First-principles data

DD-RSH-CAM run on alpha-quartz GeO2, Au interstitial defect (remark: a lower state may be missing; this method missed its lab check on levels) finished: zero phonon line (electron capture at charge +2) = 5.57 eV, relaxation energy (electron capture at charge +2) = 1.19 eV, mean phonon energy (electron capture at charge +2) = 63 meV, lower bound on the Huang Rhys factor (electron capture at charge +2) = 18.9, classical barrier to nonradiative capture (electron capture at charge +2) = 4.01 eV, emission peak if radiative (electron capture at charge +2) = 4.37 eV
r²SCAN with HSE06 band edges run on sphalerite (SZn), Zn-site Ni (remark: this method missed its lab check on levels) finished: zero phonon line (hole capture at charge -1) = 2.27 eV, relaxation energy (hole capture at charge -1) = 0.24 eV, mean phonon energy (hole capture at charge -1) = 27 meV, lower bound on the Huang Rhys factor (hole capture at charge -1) = 9.0, classical barrier to nonradiative capture (hole capture at charge -1) = 4.34 eV, emission width at 300 K (hole capture at charge -1) = 0.27 eV
HSE06 hybrid DFT run on cubic ordered In0.25Al0.75As (space group P-43m, cubic), In-site Nb, atomically ordered alloy finished: zero phonon line (electron capture at charge +1) = 1.54 eV, relaxation energy (electron capture at charge +1) = 0.15 eV, mean phonon energy (electron capture at charge +1) = 34 meV, lower bound on the Huang Rhys factor (electron capture at charge +1) = 4.3, classical barrier to nonradiative capture (electron capture at charge +1) = 3.31 eV, emission peak if radiative (electron capture at charge +1) = 1.39 eV
HSE06 hybrid DFT run on rutile MgF2 (space group P42/mnm), vanadium (V, which isn't a vacancy) on Mg's site (remark: this method missed its lab check on levels) finished: zero phonon line (hole capture at charge 0) = 5.04 eV, relaxation energy (hole capture at charge 0) = 1.65 eV, mean phonon energy (hole capture at charge 0) = 64 meV, lower bound on the Huang Rhys factor (hole capture at charge 0) = 25.8, classical barrier to nonradiative capture (hole capture at charge 0) = 1.73 eV, emission peak if radiative (hole capture at charge 0) = 3.38 eV
HSE06 hybrid DFT run on monoclinic BiSbTe3 (space group P2/m, monoclinic), Ti interstitial defect, atomically ordered alloy (remark: an unsure finite-size correction; a lower state may be missing; a charge may not be stable; this method missed its lab check on levels) finished: zero phonon line (electron capture at charge +3) = 0.39 eV, relaxation energy (electron capture at charge +3) = 0.08 eV, emission peak if radiative (electron capture at charge +3) = 0.31 eV, emission width at 300 K (electron capture at charge +3) = 0.15 eV
HSE06 hybrid DFT run on Mg3CdTe4 (space group P-43m), Ti on Mg's site, an ordered alloy (remark: this method missed its lab check on levels) finished: zero phonon line (electron capture at charge +1) = 1.65 eV, relaxation energy (electron capture at charge +1) = 0.31 eV, mean phonon energy (electron capture at charge +1) = 22 meV, lower bound on the Huang Rhys factor (electron capture at charge +1) = 14.0, classical barrier to nonradiative capture (electron capture at charge +1) = 1.43 eV, emission peak if radiative (electron capture at charge +1) = 1.34 eV
DD-RSH-CAM run on Ga7AlAs8 (space group F-43m), Pb on Al's site, an ordered alloy (remark: this method missed its lab check on levels) finished: zero phonon line (hole capture at charge 0) = 1.50 eV, relaxation energy (hole capture at charge 0) = 0.15 eV, mean phonon energy (hole capture at charge 0) = 26 meV, lower bound on the Huang Rhys factor (hole capture at charge 0) = 5.9, classical barrier to nonradiative capture (hole capture at charge 0) = 2.97 eV, emission peak if radiative (hole capture at charge 0) = 1.34 eV
HSE06 hybrid DFT run on InAl3P4 (space group P-43m), Sr on In's site, an ordered alloy (remark: not checked against measurements) finished: zero phonon line (electron capture at charge 0) = 1.77 eV, relaxation energy (electron capture at charge 0) = 0.27 eV, mean phonon energy (electron capture at charge 0) = 33 meV, lower bound on the Huang Rhys factor (electron capture at charge 0) = 8.2, classical barrier to nonradiative capture (electron capture at charge 0) = 2.10 eV, emission peak if radiative (electron capture at charge 0) = 1.50 eV
DD-RSH-CAM run on cubic ordered Ga0.75Al0.25P (space group P-43m, cubic), Ga-site Hf, atomically ordered alloy (remark: this method missed its lab check on levels) finished: zero phonon line (hole capture at charge 0) = 1.70 eV, relaxation energy (hole capture at charge 0) = 0.09 eV, emission peak if radiative (hole capture at charge 0) = 1.61 eV, emission width at 300 K (hole capture at charge 0) = 0.16 eV
DD-RSH-CAM run on hexagonal CdS, Cd-site vanadium (remark: this method missed its lab check on levels) finished: zero phonon line (hole capture at charge 0) = 1.93 eV, relaxation energy (hole capture at charge 0) = 0.64 eV, mean phonon energy (hole capture at charge 0) = 35 meV, lower bound on the Huang Rhys factor (hole capture at charge 0) = 18.1, classical barrier to nonradiative capture (hole capture at charge 0) = 0.66 eV, emission peak if radiative (hole capture at charge 0) = 1.30 eV
HSE06 hybrid DFT run on triclinic ordered GeSe0.75S0.25 (space group P-1, triclinic), Ti interstitial defect, atomically ordered alloy (remark: a lower state may be missing; a charge may not be stable; this method missed its lab check on levels) finished: zero phonon line (hole capture at charge +1) = 0.93 eV
r²SCAN+rVV10 with HSE06 band edges run on triclinic ordered GeSe0.25S0.75 (space group P-1, triclinic), Ni interstitial defect, atomically ordered alloy (remark: a lower state may be missing) finished: zero phonon line (hole capture at charge -2) = 1.04 eV, relaxation energy (hole capture at charge -2) = 0.27 eV, emission width at 300 K (hole capture at charge -2) = 0.29 eV
DD-RSH-CAM run on rhombohedral FOY, Pd interstitial defect (remark: a lower state may be missing; this method missed its lab check on levels) finished: zero phonon line (hole capture at charge 0) = 4.77 eV, relaxation energy (hole capture at charge 0) = 1.26 eV, mean phonon energy (hole capture at charge 0) = 59 meV, lower bound on the Huang Rhys factor (hole capture at charge 0) = 21.1, classical barrier to nonradiative capture (hole capture at charge 0) = 2.45 eV, emission peak if radiative (hole capture at charge 0) = 3.51 eV
HSE06 hybrid DFT run on zircon (O4SiZr), Zr-site Nb (remark: this method missed its lab check on levels) finished: zero phonon line (hole capture at charge 0) = 3.76 eV, relaxation energy (hole capture at charge 0) = 0.94 eV, mean phonon energy (hole capture at charge 0) = 95 meV, lower bound on the Huang Rhys factor (hole capture at charge 0) = 9.9, classical barrier to nonradiative capture (hole capture at charge 0) = 2.11 eV, emission peak if radiative (hole capture at charge 0) = 2.82 eV
r²SCAN with HSE06 band edges run on ordered Hf0.5Zr0.5O2 (space group Cmmm, orthorhombic), Zr-site Be finished: zero phonon line (electron capture at charge +2) = 4.00 eV, relaxation energy (electron capture at charge +2) = 3.13 eV, mean phonon energy (electron capture at charge +2) = 48 meV, lower bound on the Huang Rhys factor (electron capture at charge +2) = 65.1, classical barrier to nonradiative capture (electron capture at charge +2) = 0.06 eV
r²SCAN+rVV10 with HSE06 band edges run on 2H-MoTe2 (space group P63/mmc), Li on Mo's site finished: zero phonon line (electron capture at charge 0) = 0.72 eV, relaxation energy (electron capture at charge 0) = 0.08 eV, emission width at 300 K (electron capture at charge 0) = 0.15 eV